* CsZn4Bi3 (P4/mmm): HSE06 hybrid DFT elastic constant C33 29.83 GPa, elastic constant C44 9.65 GPa, Poisson's ratio (Hill average) 0.310, longitudinal speed of sound in a polycrystal 2.295 km/s, transverse speed of sound in a polycrystal 1.204 km/s, elastic Debye temperature 128.4 K